Calculations on Hf3Zr2 in Cmcm with r2SCAN yield a plasma frequency of 3.69 eV, a rms Fermi velocity of 4.27 ×10⁵ m/s, a resistivity times mean free path of 16.3 ×10⁻¹⁶ Ω m², a lowest plasma frequency of 3.23 eV, a highest plasma frequency of 4.04 eV and a resistivity times mean free path along best axis of 12.5 ×10⁻¹⁶ Ω m². With r2SCAN, we obtain for tetragonal Nb6VFe intermetallic in I4/mmm a plasma frequency of 4.52 eV, a rms Fermi velocity of 3.88 ×10⁵ m/s, a resistivity times mean free path of 10.1 ×10⁻¹⁶ Ω m², a lowest plasma frequency of 3.01 eV, a highest plasma frequency of 5.11 eV and a resistivity times mean free path along best axis of 8.00 ×10⁻¹⁶ Ω m². Calculations on tetragonal ScMnPd14 intermetallic in P4/mmm with r2SCAN yield a plasma frequency of 4.42 eV, a rms Fermi velocity of 3.41 ×10⁵ m/s, a resistivity times mean free path of 10.5 ×10⁻¹⁶ Ω m², a lowest plasma frequency of 3.87 eV, a highest plasma frequency of 4.67 eV and a resistivity times mean free path along best axis of 9.70 ×10⁻¹⁶ Ω m². Calculations on monoclinic Cs4Pa3Si4O17 in C2/m with r2SCAN yield a plasma frequency of 0.18 eV, a rms Fermi velocity of 0.20 ×10⁵ m/s, a resistivity times mean free path of 338 ×10⁻¹⁶ Ω m², a lowest plasma frequency of 0.04 eV, a highest plasma frequency of 0.30 eV and a resistivity times mean free path along best axis of 122 ×10⁻¹⁶ Ω m². Calculations on orthorhombic Rh5Ga2Sb (rhodium gallium antimonide) in Pbam with r2SCAN yield a plasma frequency of 2.26 eV, a rms Fermi velocity of 1.98 ×10⁵ m/s, a resistivity times mean free path of 20.9 ×10⁻¹⁶ Ω m², a lowest plasma frequency of 2.03 eV, a highest plasma frequency of 2.57 eV and a resistivity times mean free path along best axis of 17.3 ×10⁻¹⁶ Ω m². With r2SCAN, we obtain for hexagonal Hf4AuGaC2 (hafnium gold gallium carbide) in P-6m2 a plasma frequency of 4.11 eV, a rms Fermi velocity of 4.23 ×10⁵ m/s, a resistivity times mean free path of 13.7 ×10⁻¹⁶ Ω m², a lowest plasma frequency of 2.44 eV, a highest plasma frequency of 4.72 eV and a resistivity times mean free path along best axis of 10.5 ×10⁻¹⁶ Ω m². Calculations on rhombohedral Mg2Pt3Sb (magnesium platinum antimonide) in R-3m with r2SCAN yield a plasma frequency of 5.58 eV, a rms Fermi velocity of 7.92 ×10⁵ m/s, a resistivity times mean free path of 13.8 ×10⁻¹⁶ Ω m², a lowest plasma frequency of 3.72 eV, a highest plasma frequency of 8.10 eV and a resistivity times mean free path along best axis of 7.15 ×10⁻¹⁶ Ω m². Calculations on rhombohedral La3Ni2Ir7 intermetallic in R-3m with r2SCAN yield a plasma frequency of 2.84 eV, a rms Fermi velocity of 2.36 ×10⁵ m/s, a resistivity times mean free path of 15.7 ×10⁻¹⁶ Ω m², a lowest plasma frequency of 2.68 eV, a highest plasma frequency of 2.92 eV and a resistivity times mean free path along best axis of 14.8 ×10⁻¹⁶ Ω m². With r2SCAN, we obtain for orthorhombic MoRu3 intermetallic in Pmm2 a plasma frequency of 6.73 eV, a rms Fermi velocity of 5.09 ×10⁵ m/s, a resistivity times mean free path of 6.08 ×10⁻¹⁶ Ω m², a lowest plasma frequency of 6.15 eV, a highest plasma frequency of 7.42 eV and a resistivity times mean free path along best axis of 5.04 ×10⁻¹⁶ Ω m². With r2SCAN, we obtain for hexagonal VAlB4 (vanadium aluminum boride) in P6/mmm a plasma frequency of 4.23 eV, a rms Fermi velocity of 5.95 ×10⁵ m/s, a resistivity times mean free path of 16.8 ×10⁻¹⁶ Ω m², a lowest plasma frequency of 3.41 eV, a highest plasma frequency of 4.58 eV and a resistivity times mean free path along best axis of 14.2 ×10⁻¹⁶ Ω m². With r2SCAN, we obtain for orthorhombic YPd5Sn2 intermetallic in Immm a plasma frequency of 4.15 eV, a rms Fermi velocity of 5.59 ×10⁵ m/s, a resistivity times mean free path of 17.6 ×10⁻¹⁶ Ω m², a lowest plasma frequency of 2.91 eV, a highest plasma frequency of 5.09 eV and a resistivity times mean free path along best axis of 11.5 ×10⁻¹⁶ Ω m². With r2SCAN, we obtain for trigonal Hg2PaF6 (mercury protactinium fluoride) in P-31m a plasma frequency of 2.86 eV, a rms Fermi velocity of 8.87 ×10⁵ m/s, a resistivity times mean free path of 53.1 ×10⁻¹⁶ Ω m², a lowest plasma frequency of 0.21 eV, a highest plasma frequency of 3.50 eV and a resistivity times mean free path along best axis of 35.4 ×10⁻¹⁶ Ω m².